Calculated properties

- ZrCl4 adsorbed on fluorinated wurtzite ZnO(0001), with 5.6 bridging F per nm², coverage 0.92 per nm², intact: r2SCAN+rVV10 (remark: the slab has an unscreened polarization field; at best metastable, as a reacted form is lower in r2SCAN+rVV10; a bond of the surface opens) total Bader charge summed over the adsorbate atoms, net of nuclear charge 0.09 e, E_vac(after adsorption) − E_vac(before adsorption) 1.18 eV
- TaCl5 adsorbed on Ge(100)-(2×1) with one OH and one H per dimer, all OH on the same side of the row, coverage 0.78 per nm², intact: r2SCAN+rVV10 (remark: a bond of the surface opens) total Bader charge summed over the adsorbate atoms, net of nuclear charge -0.35 e, E_vac(after adsorption) − E_vac(before adsorption) 1.08 eV
- Ir(MeCp)(chd) adsorbed on Ir(211) precovered with 7.7 O per nm², 1.82 nm² cell, chd: 1,3-cyclohexadiene: rev-vdW-DF2 (remark: an adsorbate's ring lies on the surface, and has nearly left its metal; an adsorbed state may be short-lived) q_Bader(ads) 0.50 e, ΔΦ (after minus before adsorption) -1.50 eV, highest harmonic wavenumber of the adsorbate 3090 1/cm
- CH2CHCH2O adsorbed on Ni(111): rev-vdW-DF2 q_Bader(ads) -0.72 e, Δφ on adsorption at 0.85 nm² per adsorbate -0.92 eV, highest harmonic wavenumber of the adsorbate 3028 1/cm
- C2H5(ads) on I-precovered Ru(0001) with an I areal density of 4.9 × 10^14 cm⁻², 1.02 nm² cell: rev-vdW-DF2 q_Bader(ads) -0.26 e, ΔΦ (after minus before adsorption) 0.00 eV, highest harmonic wavenumber of the adsorbate 3020 1/cm
- SiBr2* on Si-terminated NbSi2(10-12) precovered with 15.6 Si*/nm², 1.53 nm² cell: rev-vdW-DF2 (remark: the surface itself rearranges; an adsorbed state may be short-lived; the layer has a lower arrangement that the search missed; the layer is metastable) q_Bader(ads) -0.10 e, ΔΦ (after minus before adsorption) 0.13 eV, highest harmonic wavenumber of the adsorbate 440 1/cm
- acetic acid adsorbed on Si(100)-(2×1), with one Br on each dimer atom, coverage 0.85 per nm², intact: r2SCAN+rVV10 total Bader charge summed over the adsorbate atoms, net of nuclear charge -0.01 e, E_vac(after adsorption) − E_vac(before adsorption) -0.05 eV
- SiH2I2* on TaSi2(10-12) (Si-terminated) with 9.2 Cl per nm² pre-adsorbed, 1.53 nm² cell: rev-vdW-DF2 (remark: the surface itself rearranges; the layer rearranges into a lower form than its reference; it may split as it lands; may include a further rebuilding of the surface; the layer is metastable) q_Bader(ads) 0.04 e, ΔΦ (after minus before adsorption) 0.03 eV, highest harmonic wavenumber of the adsorbate 2207 1/cm
- adsorbed CH3C(O)2CHC(CH)O on Rh(100): rev-vdW-DF2 q_Bader(ads) -1.34 e, Δφ on adsorption at 1.16 nm² per adsorbate -0.28 eV, highest harmonic wavenumber of the adsorbate 3041 1/cm
- CH3/IrAl(110) adsorption system (Al/Ir-terminated, precovered with 15.6 Ir atoms nm⁻²), 1.02 nm² cell: rev-vdW-DF2 (remark: an adsorbed state may be short-lived) q_Bader(ads) -0.08 e, ΔΦ (after minus before adsorption) -0.25 eV, highest harmonic wavenumber of the adsorbate 3009 1/cm
- CNH adsorbed on an IrSi(011) slab (axes b < a < c), Si-terminated and precovered with 15.3 Si per nm², 1.57 nm² cell: rev-vdW-DF2 (remark: the surface itself rearranges; an adsorbed state may be short-lived; the layer is metastable) q_Bader(ads) -1.90 e, ΔΦ (after minus before adsorption) -0.09 eV, highest harmonic wavenumber of the adsorbate 3263 1/cm
- ClF3 on amorphous HfO2 bearing 6.7 nm⁻² F, coverage 0.84 per nm², intact: r2SCAN+rVV10 (remark: partly dissociated, with a bond stretched by over 18%; one small patch, and a learned potential made the glass; the surface is metastable, as it has a lower form; at best metastable, as a reacted form is lower in r2SCAN+rVV10) total Bader charge summed over the adsorbate atoms, net of nuclear charge -0.27 e, E_vac(after adsorption) − E_vac(before adsorption) 0.27 eV
- SiH2(NEt2)2 adsorbed on a free monolayer of WS2, coverage 0.72 per nm², intact: r2SCAN+rVV10 total Bader charge summed over the adsorbate atoms, net of nuclear charge 0.01 e, E_vac(after adsorption) − E_vac(before adsorption) 0.16 eV
- SiMe2(NMe2)2 adsorbed on bare InP(110), coverage 0.68 per nm², intact: r2SCAN+rVV10 total Bader charge summed over the adsorbate atoms, net of nuclear charge 0.06 e, E_vac(after adsorption) − E_vac(before adsorption) -0.88 eV
- PH3 adsorbed on bare RuO2(110), coverage 0.85 per nm², intact: r2SCAN+rVV10 (remark: the slab's magnetism is unchecked; the slab's magnetism is probably much exaggerated; at best metastable, as a reacted form is lower in r2SCAN+rVV10) total Bader charge summed over the adsorbate atoms, net of nuclear charge 0.29 e, change in surface work function due to the adsorbate -0.66 eV, magnitude of the net Hirshfeld spin moment on the adsorbate 0.00 Bohr magnetons
- Ni(Me-amd) adsorbed on Ni/Si-terminated NiSi(010) (axes b < a < c), Me-amd: N,N'-dimethylacetamidinate: rev-vdW-DF2 q_Bader(ads) -0.86 e, Δφ on adsorption at 1.16 nm² per adsorbate -1.34 eV, highest harmonic wavenumber of the adsorbate 3062 1/cm
- Mo(N(CH3)2)4 adsorbed on Mo(321) precovered with 5.4 CH3 per nm², 1.67 nm² cell: rev-vdW-DF2 (remark: the layer rearranges into a higher form than its reference, and a lower one may exist; the search may have missed a lower arrangement of the layer) q_Bader(ads) -0.77 e, ΔΦ (after minus before adsorption) -0.31 eV, highest harmonic wavenumber of the adsorbate 3116 1/cm
- C2H6 on the fluorinated anatase TiO2(101) surface, terminal F 5.2 nm⁻², bridging F 5.2 nm⁻², coverage 0.86 per nm², intact: r2SCAN+rVV10 total Bader charge summed over the adsorbate atoms, net of nuclear charge 0.02 e, E_vac(after adsorption) − E_vac(before adsorption) -0.06 eV
- SiH2I2 adsorbed at the bare (10-10) facet of GaN, coverage 1.01 per nm², intact: r2SCAN+rVV10 (remark: at best metastable, as a reacted form is lower in r2SCAN+rVV10) total Bader charge summed over the adsorbate atoms, net of nuclear charge 0.15 e, E_vac(after adsorption) − E_vac(before adsorption) -1.06 eV
- atomic Al adsorbed on Al/Co-terminated CoAl(110) precovered with 14.3 Al per nm², 0.91 nm² cell: rev-vdW-DF2 q_Bader(ads) -0.07 e, ΔΦ (after minus before adsorption) -0.17 eV, highest harmonic wavenumber of the adsorbate 259 1/cm
- CHF3 adsorbed on hydroxylated β-Ga2O3(010) with 5.8 terminal OH and 5.8 bridging OH per nm², coverage 0.73 per nm², intact: r2SCAN+rVV10 total Bader charge summed over the adsorbate atoms, net of nuclear charge -0.03 e, E_vac(after adsorption) − E_vac(before adsorption) 0.15 eV
- HBr adsorbed on OH-terminated amorphous Ta2O5 (4.7 OH nm⁻²), coverage 0.79 per nm², intact: r2SCAN+rVV10 (remark: one small patch, and a learned potential made the glass; the surface is metastable, as it has a lower form; at best metastable, as a reacted form is lower in r2SCAN+rVV10) total Bader charge summed over the adsorbate atoms, net of nuclear charge -0.02 e, E_vac(after adsorption) − E_vac(before adsorption) 0.32 eV
- Al(C2H5)3 adsorbed on Al-terminated Al3Ta(110) precovered with 2.9 N(CH3)2 per nm², 1.4 nm² cell: rev-vdW-DF2 (remark: it may split as it lands) q_Bader(ads) -0.05 e, ΔΦ (after minus before adsorption) 0.13 eV, highest harmonic wavenumber of the adsorbate 2984 1/cm
- SiH3 adsorbed on Si-terminated PtSi(011) (axes b < a < c) precovered with 4.4 PF3 per nm², 1.58 nm² cell: rev-vdW-DF2 (remark: the layer rearranges into a lower form than its reference; an adsorbed state may be short-lived; the search may have missed a lower arrangement of the layer) q_Bader(ads) 0.20 e, ΔΦ (after minus before adsorption) -0.09 eV, highest harmonic wavenumber of the adsorbate 2197 1/cm
- adsorbed CHCHCHCHC on Al/Ru-terminated RuAl(110): rev-vdW-DF2 q_Bader(ads) -1.27 e, Δφ on adsorption at 1.01 nm² per adsorbate -0.46 eV, highest harmonic wavenumber of the adsorbate 3072 1/cm
- Co(EtCp)2 adsorbed on Si-terminated CoSi2(111) precovered with 6.1 Co per nm², 1.49 nm² cell: rev-vdW-DF2 q_Bader(ads) 0.06 e, ΔΦ (after minus before adsorption) -1.35 eV, highest harmonic wavenumber of the adsorbate 3148 1/cm
- CH3CH2CH2 adspecies on the Al termination of NiAl(100): rev-vdW-DF2 q_Bader(ads) -0.76 e, Δφ on adsorption at 1.0 nm² per adsorbate -0.13 eV, highest harmonic wavenumber of the adsorbate 3001 1/cm
- AlH(CH3) adsorbed on Al-terminated θ-CuAl2(001) precovered with 2.2 Me-amd per nm², 1.83 nm² cell, Me-amd: N,N'-dimethylacetamidinate: rev-vdW-DF2 (remark: the layer has a lower arrangement that the search missed) q_Bader(ads) -0.04 e, ΔΦ (after minus before adsorption) 0.19 eV, highest harmonic wavenumber of the adsorbate 2997 1/cm
- WF6 adsorbed on fluorinated α-Al2O3(1-102) with 8.2 terminal F and 8.2 bridging F per nm², coverage 0.82 per nm², intact: r2SCAN+rVV10 (remark: the surface is metastable, as it has a lower form; a bond of the surface opens) total Bader charge summed over the adsorbate atoms, net of nuclear charge 0.03 e, E_vac(after adsorption) − E_vac(before adsorption) -2.40 eV
- ScCp2Cl adsorbed on Al/Sc-terminated Al3Sc(111) precovered with 6.9 Cl per nm², 2.03 nm² cell: rev-vdW-DF2 (remark: an adsorbed state may be short-lived) q_Bader(ads) 0.04 e, ΔΦ (after minus before adsorption) -0.80 eV, highest harmonic wavenumber of the adsorbate 3155 1/cm
- Al(CH3)3Cl adsorbed on Al/Cu-terminated η2-CuAl(001) (axes b < c < a): rev-vdW-DF2 q_Bader(ads) -0.86 e, Δφ on adsorption at 1.23 nm² per adsorbate -0.08 eV, highest harmonic wavenumber of the adsorbate 3098 1/cm
- cyclo-CCHCHCHCH adsorbed on Pt(111): rev-vdW-DF2 q_Bader(ads) 0.02 e, Δφ on adsorption at 1.29 nm² per adsorbate -0.88 eV, highest harmonic wavenumber of the adsorbate 3108 1/cm